[RPBE] one Ta adatom at the A step of Ni(111), the step with a square microfacet (remark: the adatom is metastable, as it's lower once it enters or rearranges the surface): energy at the lower step edge relative to the terrace = -1.318 eV
[DFT (r2SCAN)] α-quartz SiO2, complex formed by Al on the Si site and Sn on the Si site, net spin 0 μB at charge -1 and 1 μB at charge -2 (remark: the same atoms are lower as another defect; the pair isn't bound at some charges; such values missed their lab check): Franck–Condon relaxation energy in charge state -1 after a vertical transition from charge state -2 = 1.92 eV, Huang–Rhys factor on the q = -1 potential energy surface, starting from the q = -2 structure = 82, ħω_eff, charge state q = -1, along the -1/-2 configuration coordinate = 20 meV, ħω_eff, charge state q = -2, along the -1/-2 configuration coordinate = 25 meV, FWHM at 0 K of the luminescence from hole capture by a centre of charge -2 = 0.63 eV
[HSE06 ΔSCF] Si3N4 on polar-face GaN, N atom (bonded to 1 N at 1.61 Å and 2 Si at 1.69 to 1.78 Å; 0.0 Å from the defect's centre; 3.6 Å into the amorphous Si3N4 from the interface at the Ga face (0001) of GaN) at an N dangling bond (backed by two Si) (charge +1; 3.6 Å into the amorphous Si3N4 from the interface at the Ga face (0001) of GaN) in a stack (remark: atoms' shifts narrowly missed their lab check; one small model of the interface): N 1s BE shift vs. the same atom without the defect = 1.31 eV
[rev-vdW-DF2] CoCp(CO)2 adsorbed on Si-terminated CoSi2(111) precovered with 2.0 (Cp) per nm², 1.49 nm² cell (remark: the search may have missed a lower arrangement of the layer): shortest Co-Si distance (adsorbate Co, surface Si) = 2.39 angstrom, shortest adsorbate-surface Co-Co bond length = 2.67 angstrom, shortest C-Co distance (adsorbate C, surface Co) = 1.81 angstrom, longest cobalt-carbon bond length in the adsorbate = 2.16 angstrom, maximum C-C bond length within the adsorbate = 1.45 angstrom, longest carbon-oxygen bond length in the adsorbate = 1.19 angstrom
[ωB97M-V/SMD//B3LYP-D4 with no outer waters and a literature proton hydration energy] the aqueous half-reaction [WO2F2(OH)2]²⁻ + e⁻ ⇌ [WO2F2(OH)2]³⁻ (remark: this method missed its lab check; the method's mean absolute error on like measurements is 0.49 V): standard reduction potential vs. SHE = -2.07 V
[DFT (r2SCAN)] amorphous Ga-Zn-O with Ga:Zn = 2:1, Zn atom (bonded to 4 O; 3.58 Å from the defect) at an O vacancy holding one H (charge +1; as H on metal; the missing O was bonded to 3 Ga; nearest metals Ga at 1.8 Å, Ga at 1.9 Å, Ga at 2.9 Å, Ga at 3.5 Å and Zn at 3.5 Å) (remark: such values missed their lab check; a learned potential made the glass): nuclear quadrupole coupling constant C_Q of ⁶⁷Zn = -23.7 MHz, η_Q = 0.63
[DFT (r2SCAN)] Si (Fd-3m, #227), Rh substituting for Si at the vacancy-type Frank partial dislocation, Burgers vector 1/3⟨111⟩, line along ⟨110⟩, fault plane (111), core structure: 5/7 ring, with every atom fourfold, one defect per 15.4 Å of line (remark: this method missed its lab check): E_b to the dislocation (E_b > 0 attractive), E_F at midgap, q_core = 0, q_bulk = +1 = 1.42 eV, E_b to the dislocation (q = +1, E_b > 0 attractive) = 1.22 eV, E_b to the dislocation (q = 0, E_b > 0 attractive) = 1.46 eV, E_b to the dislocation (q = -1, E_b > 0 attractive) = 1.67 eV
[hybrid DFT (HSE06)] O-deficient site (V_O) with added N close to the a-Al2O3/a-In3GaZn2O8 interface, 2.6 Å into the amorphous In3GaZn2O8 from interface 1 (remark: one site in one model; the defect moves or rebonds away from this site): total spin moment in charge state +3 = 0.00 Bohr magnetons, shortest bond length of the N atom, to O, charge state +3 = 1.403 angstrom, IAO charge of the N atom, charge state +3 = -0.11 e